At the rev-vdW-DF2 level, Ir(CO) adsorbed on Ir(111) precovered with 5.8 CO per nm² (1.03 nm² cell) shows a nearest-neighbor distance from adsorbate Ir to surface Ir of 2.50 Å, an Ir–C bond distance in the adsorbate of 1.85 Å and a C–O bond distance in the adsorbate of 1.16 Å.